DFT results

Crystal & Space group & Method & Remark & Formation energy from the elements [eV/atom] \\
\hline
Re₂Se₃Te & P3m1, no. 156 & r²SCAN+rVV10 & doubtful: it includes the strain energy of another functional's geometry & -0.03 \\